Computed values

Compound	Symmetry	Functional	Remark	net magnetization [μB/atom]
monoclinic CrNb2S4	Cc	r2SCAN+rVV10	the magnetic order is undecided	0.00